Calculated properties

Br5 Cd1 Cs3 (#140) was studied in HSE06, where its electronic permittivity equals 2.86, its refractive index equals 1.69, its birefringence equals 0.009, its reflectance below the gap equals 0.066 and its electronic polarisability equals 32.1 Å³ per formula unit.
Within HSE06, Ca3Sb2 (P-3m1) is found to have an electronic permittivity of 7.70, a refractive index of 2.78, a birefringence of 0.115, a reflectance below the gap of 0.221 and an electronic polarisability of 27.5 Å³ per formula unit.
Within r2SCAN+U and HSE06, O4 W1 Y1 (#65) is found to have an electronic permittivity of 4.47, an ionic permittivity of 40.7, a refractive index of 2.11, a birefringence of 0.283, a reflectance below the gap of 0.128 and an electronic polarisability of 10.0 Å³ per formula unit.
Cu2 K1 Nb1 Se4 (#40) was studied in HSE06, where its electronic permittivity equals 5.51, its refractive index equals 2.35, its birefringence equals 0.193, its reflectance below the gap equals 0.162 and its electronic polarisability equals 29.0 Å³ per formula unit.
Within HSE06, Ca1 O3 Sn2 (#62) is found to have an electronic permittivity of 5.31, a refractive index of 2.30, a birefringence of 0.078, a reflectance below the gap of 0.156 and an electronic polarisability of 15.1 Å³ per formula unit.
Within HSE06, Al1 Ca2 F7 (#62) is found to have an electronic permittivity of 2.01, a refractive index of 1.42, a birefringence of 0.017, a reflectance below the gap of 0.030 and an electronic polarisability of 7.65 Å³ per formula unit.
Within r2SCAN and r2SCAN+rVV10, 1T-ZrS2 (P-3m1) is found to have an electronic permittivity of 8.09, an ionic permittivity of 21.9, a refractive index of 2.84, a birefringence of 0.840, a reflectance below the gap of 0.230 and an electronic polarisability of 11.5 Å³ per formula unit. In experiments on it, the electronic permittivity is 9.23 (in the basal plane, infrared reflectivity) and the refractive index is 1.74 (along c).
monoclinic Cu$_2$SiS$_3$ (#9) was studied in HSE06, where its electronic permittivity equals 6.68, its refractive index equals 2.58, its birefringence equals 0.081, its reflectance below the gap equals 0.195 and its electronic polarisability equals 16.3 Å³ per formula unit.
brannerite-type ZnV2O6 (C2/m) was studied in HSE06, where its electronic permittivity equals 4.79, its refractive index equals 2.19, its birefringence equals 0.220, its reflectance below the gap equals 0.139 and its electronic polarisability equals 13.4 Å³ per formula unit.
Within r2SCAN, Ag3In(AsO4)2 (C2/m) (remark: has imaginary modes) is found to have an electronic permittivity of 4.15, a refractive index of 2.04, a birefringence of 0.055, a reflectance below the gap of 0.117, an electronic polarisability of 23.0 Å³ per formula unit and a highest polar longitudinal frequency of 874 cm-1.
Within HSE06, FeV3(PO4)6 (R3) is found to have an electronic permittivity of 4.35, a refractive index of 2.08, a birefringence of 0.067, a reflectance below the gap of 0.124 and an electronic polarisability of 54.1 Å³ per formula unit.
Within r2SCAN and HSE06, Bi1 Gd1 O3 (#8) is found to have an electronic permittivity of 4.12, an ionic permittivity of 11.3, a refractive index of 2.03, a birefringence of 0.057, a reflectance below the gap of 0.115 and an electronic polarisability of 10.5 Å³ per formula unit.
Ca4Bi2O (I4/mmm) was studied in r2SCAN and r2SCAN+rVV10, where its electronic permittivity equals 8.70, its ionic permittivity equals 16.5, its refractive index equals 2.95, its birefringence equals 0.131, its reflectance below the gap equals 0.244 and its electronic polarisability equals 31.4 Å³ per formula unit.
Au2 O16 S4 Y1 (#12) was studied in HSE06, where its electronic permittivity equals 3.04, its refractive index equals 1.74, its birefringence equals 0.299, its reflectance below the gap equals 0.073 and its electronic polarisability equals 30.8 Å³ per formula unit.
Be1 Te2 Zn1 (#160) was studied in r2SCAN and r2SCAN+rVV10, where its electronic permittivity equals 7.34, its ionic permittivity equals 1.95, its refractive index equals 2.71, its birefringence equals 0.024, its reflectance below the gap equals 0.212 and its electronic polarisability equals 16.4 Å³ per formula unit.
Within HSE06, Ga2AlVO6 (C2/c) is found to have an electronic permittivity of 3.68, a refractive index of 1.92, a birefringence of 0.066, a reflectance below the gap of 0.099 and an electronic polarisability of 11.6 Å³ per formula unit.
Within r2SCAN and r2SCAN+rVV10, In1 Sb1 Se3 (#62) is found to have an electronic permittivity of 10.6, an ionic permittivity of 18.7, a refractive index of 3.26, a birefringence of 0.377, a reflectance below the gap of 0.282 and an electronic polarisability of 24.7 Å³ per formula unit.
indium monoxide (#139) was studied in r2SCAN, where its electronic permittivity equals 5.25, its ionic permittivity equals 4.95, its refractive index equals 2.29, its birefringence equals 0.480, its reflectance below the gap equals 0.154 and its electronic polarisability equals 5.10 Å³ per formula unit.
I1 Nb1 O2 (#62) was studied in r2SCAN and r2SCAN+rVV10, where its electronic permittivity equals 6.34, its ionic permittivity equals 7.92, its refractive index equals 2.52, its birefringence equals 0.226, its reflectance below the gap equals 0.186 and its electronic polarisability equals 11.8 Å³ per formula unit.
Within r2SCAN, O6 Rh1 Sc1 Sr3 (#167) is found to have an electronic permittivity of 4.50, an ionic permittivity of 8.74, a refractive index of 2.12, a birefringence of 0.243, a reflectance below the gap of 0.129 and an electronic polarisability of 19.2 Å³ per formula unit.
Ag1 Cu2 S4 Ta1 (#111) was studied in r2SCAN, where its electronic permittivity equals 5.31, its ionic permittivity equals 0.36, its refractive index equals 2.30, its birefringence equals 0.117, its reflectance below the gap equals 0.156 and its electronic polarisability equals 25.8 Å³ per formula unit.
AuGaCr4S8 (F-43m) was studied in r2SCAN and PBEsol+U, where its electronic permittivity equals 11.7, its ionic permittivity equals 2.42, its refractive index equals 3.42, its birefringence equals 0.000, its reflectance below the gap equals 0.299 and its electronic polarisability equals 47.6 Å³ per formula unit.
Within r2SCAN and HSE06, Ba1 Cu1 F7 In1 (#15) is found to have an electronic permittivity of 2.34, an ionic permittivity of 6.31, a refractive index of 1.53, a birefringence of 0.064, a reflectance below the gap of 0.044 and an electronic polarisability of 10.5 Å³ per formula unit.
Ca(OH)2 (P-3m1) was studied in r2SCAN and r2SCAN+rVV10, where its electronic permittivity equals 2.59, its ionic permittivity equals 6.59, its refractive index equals 1.61, its birefringence equals 0.053, its reflectance below the gap equals 0.055 and its electronic polarisability equals 4.35 Å³ per formula unit. Measurements on it find a refractive index of 1.575 (portlandite, at 589 nm) and a size of the birefringence of 0.029 (portlandite, optically negative).
Gd3Si2O6Cl5 (C2/m) was studied in r2SCAN and HSE06 (remark: has imaginary modes), where its electronic permittivity equals 2.97, its refractive index equals 1.72, its birefringence equals 0.050, its reflectance below the gap equals 0.070, its electronic polarisability equals 30.3 Å³ per formula unit and its highest polar longitudinal frequency equals 1139 cm-1.
Er2 S4 Sr1 (#62) was studied in r2SCAN, where its electronic permittivity equals 5.48, its ionic permittivity equals 9.69, its refractive index equals 2.34, its birefringence equals 0.074, its reflectance below the gap equals 0.161 and its electronic polarisability equals 24.1 Å³ per formula unit.
Al3 Cu1 P2 Se2 (#115) was studied in r2SCAN, where its electronic permittivity equals 7.16, its ionic permittivity equals 2.02, its refractive index equals 2.68, its birefringence equals 0.059, its reflectance below the gap equals 0.208 and its electronic polarisability equals 27.1 Å³ per formula unit.
Within HSE06, YAgSnSe3 (Cmcm) is found to have an electronic permittivity of 10.5, a refractive index of 3.25, a birefringence of 0.320, a reflectance below the gap of 0.280 and an electronic polarisability of 27.2 Å³ per formula unit.
Ba4 O8 Pd1 Ta1 (#65) was studied in HSE06, where its electronic permittivity equals 4.70, its refractive index equals 2.17, its birefringence equals 0.010, its reflectance below the gap equals 0.136 and its electronic polarisability equals 29.7 Å³ per formula unit.
F4 Mg1 Zn1 (#30) was studied in HSE06, where its electronic permittivity equals 2.12, its refractive index equals 1.46, its birefringence equals 0.011, its reflectance below the gap equals 0.035 and its electronic polarisability equals 4.30 Å³ per formula unit. In the lab, F4 Mg1 Zn1 (phase not stated) shows a refractive index of 1.41 (single crystal, at 589 nm, along c).
Within HSE06, InSbS (C2/m) is found to have an electronic permittivity of 7.99, a refractive index of 2.83, a birefringence of 0.515, a reflectance below the gap of 0.228 and an electronic polarisability of 14.8 Å³ per formula unit.
Within HSE06, ZnHfO3 (R-3c) is found to have an electronic permittivity of 4.09, a refractive index of 2.02, a birefringence of 0.042, a reflectance below the gap of 0.114 and an electronic polarisability of 7.15 Å³ per formula unit.